DFT results

When C5HF4N in Pnma, orthorhombic is calculated with HSE06 hybrid DFT, the computed bandgap is 4.89 eV.